- NbV$_{5}$Ta (space group #2): r2SCAN electronic DOS in a window of about ±0.4 eV centered on the Fermi energy 1.462 states/eV per atom, ΔH$_{mix}$ relative to Ta$_{6}$Nb (R$\bar{3}$) and V$_{6}$Nb (R$\bar{3}$) 25.44 meV/atom
- CoNi6Ge4 (space group P3m1), neutral Ge vacancy (next to 10 Ni), 33-atom cell: HSE06 electronic DOS in a window of about ±0.4 eV centered on the Fermi energy 0.399 states/eV per atom
- PdIr$_{2}$Zr (space group #123), neutral Pd vacancy, 32-atom cell: r2SCAN+SOC electronic DOS in a window of about ±0.4 eV centered on the Fermi energy 0.706 states/eV per atom
- ZnNi$_{5}$P (space group #123), C-on-P substitution, 1 in 4: HSE06 electronic DOS in a window of about ±0.4 eV centered on the Fermi energy 0.568 states/eV per atom
- Ga$_{3}$AlV$_{8}$ (space group #71): PBEsol electronic DOS in a window of about ±0.4 eV centered on the Fermi energy 0.944 states/eV per atom, ΔH$_{mix}$ relative to V$_{2}$Ga (I4/mmm) and V$_{2}$Al (I4/mmm) 1.193 meV/atom
- PtCo$_{6}$Rh (space group #123): LDA electronic DOS in a window of about ±0.4 eV centered on the Fermi energy 1.454 states/eV per atom, spin polarisation in the vicinity of the Fermi level -27.65 %, highest spin magnetic moment among all atomic sites 1.622 μ_B
- Al$_{9}$Y$_{2}$Ca (space group #166), neutral Y on the Al site (site 2 of 3), 48-atom cell: revTPSS electronic DOS in a window of about ±0.4 eV centered on the Fermi energy 0.462 states/eV per atom
- G-phase Al$_{16}$Ni$_{7}$Ti$_{6}$, neutral Ni vacancy (site 2 of 2), 29-atom cell: LDA electronic DOS in a window of about ±0.4 eV centered on the Fermi energy 0.475 states/eV per atom